Calculated properties

DD-PBE0 on HSE06 geometries run on cubic boron nitride, H interstitial defect (H(i)), charge 0, spin 1/2, about C3v symmetry, nucleus: B with 4 N at 1.56 to 1.58 Å, 2.59 Å from the atom with the most spin, mean of 6 alike finished: ¹¹B Fermi contact term A_iso = 4.09 MHz, b(¹¹B) (A∥ = a + 2b) = 0.94 MHz, C_Q(¹¹B) = -0.12 MHz, N↑ − N↓ in the atom's Voronoi cell = 0.008 electrons
DD-PBE0 on HSE06 geometries run on 4H-SiC (P63mc), B on C's site next to interstitial O, 4H polytype, charge +2, spin 1/2, on the quasi-cubic site of C, about Cs symmetry, nucleus: B with 1 O at 1.32 Å and 2 Si at 1.96 Å, part of the defect and with the most spin finished: ¹¹B Fermi contact term A_iso = -15.6 MHz, b(¹¹B) (A∥ = a + 2b) = 25.2 MHz, C_Q(¹¹B) = 4.63 MHz, N↑ − N↓ in the atom's Voronoi cell = 0.263 electrons
DD-PBE0 on HSE06 geometries run on AlN (aluminum nitride), B-vacancy pair (B(Al)–V(Al)), charge 0, spin 3/2, about C1 symmetry, nucleus: B with 4 N at 1.59 to 1.67 Å, part of the defect, 1.59 Å from the atom with the most spin finished: ¹¹B Fermi contact term A_iso = -7.59 MHz, b(¹¹B) (A∥ = a + 2b) = 0.89 MHz, C_Q(¹¹B) = -0.33 MHz, N↑ − N↓ in the atom's Voronoi cell = -0.011 electrons
HSE run on diamond cubic Si (Fd-3m), B on Si's site next to interstitial C, charge 0, spin 1/2, about C2v symmetry, nucleus: B with 1 C at 1.47 Å and 2 Si at 2.04 Å, part of the defect, 1.47 Å from the atom with the most spin (remark: in a test radical the isotropic part was over 25% off the all-electron value) finished: ¹¹B Fermi contact term A_iso = -30.0 MHz, b(¹¹B) (A∥ = a + 2b) = -1.75 MHz
PBEsol on HSE06 geometries run on β-silicon nitride, B-O pair (B(Si)–O(N)), charge -1, spin 1/2, on the N site with 3 Si at a mean 1.74 Å, about C1 symmetry, nucleus: B with 3 N at 1.52 to 1.55 Å and 1 Si at 2.27 Å, part of the defect and with the most spin (remark: this charge is never the stable one) finished: ¹¹B Fermi contact term A_iso = 58.5 MHz, b(¹¹B) (A∥ = a + 2b) = 33.5 MHz, C_Q(¹¹B) = 0.17 MHz, N↑ − N↓ in the atom's Voronoi cell = 0.443 electrons
HSE run on GaN (gallium nitride), B-N pair (B(Ga)–N(i)), charge +2, spin 1/2, about Cs symmetry, nucleus: B with 3 N at 1.45 to 1.47 Å, part of the defect, 1.45 Å from the atom with the most spin (remark: in a test radical the isotropic part was over 25% off the all-electron value) finished: ¹¹B Fermi contact term A_iso = -20.7 MHz, b(¹¹B) (A∥ = a + 2b) = 2.45 MHz
HSE run on α-quartz germania, B replacing Ge (B(Ge)), charge +1, spin 1, about C1 symmetry, nucleus: B with 4 O at 1.38 to 1.56 Å, part of the defect, 1.56 Å from the atom with the most spin (remark: a lower, rearranged state exists; in a test radical the isotropic part was over 25% off the all-electron value) finished: ¹¹B Fermi contact term A_iso = -18.7 MHz, b(¹¹B) (A∥ = a + 2b) = 0.85 MHz
PBEsol on HSE06 geometries run on low quartz (silica), B-N pair (B(Si)–N(O)), charge +1, spin 1/2, about C1 symmetry, nucleus: B with 2 O at 1.32 to 1.33 Å and 1 N at 1.54 Å, part of the defect, 1.54 Å from the atom with the most spin finished: ¹¹B Fermi contact term A_iso = -17.2 MHz, b(¹¹B) (A∥ = a + 2b) = 2.63 MHz, C_Q(¹¹B) = 3.21 MHz, N↑ − N↓ in the atom's Voronoi cell = -0.003 electrons
PBEsol on HSE06 geometries run on orthorhombic Si2N2O (disilicon dinitride oxide) (Cmc2_1), B replacing Si (B(Si)), charge 0, spin 1/2, about C1 symmetry, nucleus: B with 1 O at 1.45 Å and 3 N at 1.56 to 1.70 Å, part of the defect, 1.7 Å from the atom with the most spin finished: ¹¹B Fermi contact term A_iso = -9.26 MHz, b(¹¹B) (A∥ = a + 2b) = 0.95 MHz, C_Q(¹¹B) = 0.93 MHz, N↑ − N↓ in the atom's Voronoi cell = -0.010 electrons